Simulation summary

compound & symmetry & method & result \\
\hline
Fe$_3$Rh & No. 123 & DFT (r2SCAN) & DOS at E$_F$ 0.32 per eV per atom \\
La$_6$PtGa$_2$ & No. 189 & DFT (r2SCAN) & plasma energy ħω_p 1.72 eV; Fermi velocity v$_F$ (rms) 2.30 ×10⁵ m/s; ρ$_0$ × λ 42.9 ×10⁻¹⁶ Ω m²; minimum plasma energy ħω_p 1.70 eV; max. plasma freq. 1.73 eV; electrical resistivity times electron mean free path (ρ·λ) for transport along the best axis 41.2 ×10⁻¹⁶ Ω m² \\
Mn2O(PO4) & Pnma & r2SCAN+U & CBM effective mass 6.10 m_0 \\
NaSr$_3$TaO$_6$ & No. 167 & DFT (r2SCAN) & Na-site V$_{zz}$ -1.52 ×10²¹ V/m²; EFG asymmetry parameter η at the Na site 0.00; magnitude of the Na quadrupole coupling constant 3.83 MHz; highest Na NQR frequency 1.91 MHz; Sr-site V$_{zz}$ -5.55 ×10²¹ V/m²; EFG asymmetry parameter η at the Sr site 0.01 \\
MgNiPdSn & F-43m & DFT (r2SCAN) & bulk modulus B 127 GPa \\
Sc$_2$Rh$_5$SnB$_2$ & No. 127 & DFT (r2SCAN) & mean imaginary part of the interband dielectric function from 800 to 2500 nm 30 \\
Cs2AmS3 & C2/m & r2SCAN+rVV10 & Am–S nearest-neighbor distance 2.75 Å; Cs–S nearest-neighbor distance 3.26 Å \\
Cs$_2$LiNp$_3$S$_8$ & No. 1 & r2SCAN+rVV10 & total magnetic moment per atom 0.6 μB/atom \\